Simulation summary

Calculations on a random distribution of Cl on the Cu sublattice of Cu (#225) (5.8 per 100 lattice sites) with DFT-PBEsol yield a root-mean-square displacement of the atoms from their lattice sites of 0.16 Å and a largest principal strain against the perfect crystal at equal volume (in any cell, uncertain by up to 2 points) of 0.8 %.

With DFT-PBEsol, we obtain for randomly placed Rh atoms on Ni sites in NiSi (Pnma) (3.1 per 100 lattice sites, or 6% of the Ni sites) a root-mean-square displacement of the atoms from their lattice sites of 0.03 Å and a largest principal strain against the perfect crystal at equal volume (in any cell, uncertain by up to 2 points) of 1.2 %.

With DFT-PBEsol, we obtain for randomly placed S atoms on Ru sites in Ru (P63/mmc) (3.1 per 100 lattice sites) a root-mean-square displacement of the atoms from their lattice sites of 0.08 Å and a largest principal strain against the perfect crystal at equal volume (in any cell, uncertain by up to 2 points) of 0.1 %.